Task: estimate the r2SCAN+rVV10 result for Hf0.5Zr0.5O2 + 6.25 at.% Er (cation basis), orthorhombic Pbca, antipolar, with 1.56% of O sites empty to balance the dopant charge (ε_xx = ε_yy = -2% referred to the polar phase's (001) plane, this phase's own lowest-energy orientation, one SQS realization, Hf15Zr15Er2O63).
Answer: effective CN of O 3.4 and mean bond length of oxygen atoms 2.141 Å

Task: estimate the r2SCAN+rVV10 result for antipolar orthorhombic (Pbca) HfO2 with Y on 3.12% of the cation sites and V on 3.12% of the cation sites (stress-free, one quasi-random Hf30YVO64 cell).
Answer: effective CN of O 3.4 and mean bond length of oxygen atoms 2.122 Å

Q: What does r2SCAN+rVV10 give for antipolar orthorhombic (Pbca) Hf0.5Zr0.5O2 with Sr on 6.25% of the cation sites and compensating vacancies on 3.12% of the O sites (clamped to the polar phase's (001) plane at +2% biaxial strain, in its own lowest orientation, one quasi-random Hf15Zr15Sr2O62 cell)?
A: The effective CN of O is 3.3 and the mean bond length of oxygen atoms is 2.144 Å.

Task: estimate the r2SCAN+rVV10 result for scandium-doped Hf0.25Zr0.75O2, monoclinic P21/c polymorph, 12.5% cation-site substitution, 3.12% of O sites vacant as compensation (0 GPa, Zr21Hf7Sc4O62 quasirandom supercell, single configuration).
Answer: effective CN of O 3.4 and mean bond length of oxygen atoms 2.131 Å